{"formula": "N on O's site in a stack of monoclinic HfO2(010) between Mo(110) electrodes with 5.6 more O per nm²", "case": "4.5 Å from the electrode's outer plane at interface 1, in the monoclinic HfO2, at a site bonded to 3 Hf, 9.4×10¹³ per cm²", "xc": "LAK", "remark": "one site in one model; not checked against measurements", "formation energy at the metal gate Fermi level, chemical potentials from N2 and O2 molecules [eV]": 3.72}
{"formula": "anatase TiO2", "sg": "I41/amd", "case": "Cu on Ti's site, charge +2, spin 5/2, about Cs symmetry, nucleus: O with 1 Cu at 1.96 Å and 2 Ti at 2.10 to 2.32 Å, 1.96 Å from the atom with the most spin", "xc": "DFT-HSE06", "remark": "a lower, rearranged state exists", "principal component of A(¹⁷O) with the smallest absolute value [MHz]": -2.85, "principal component of A(¹⁷O) with the second-largest magnitude [MHz]": 11.1, "¹⁷O A-tensor eigenvalue of largest magnitude [MHz]": -69.2, "core-polarization contribution to the ¹⁷O isotropic hyperfine coupling constant [MHz]": 26.8}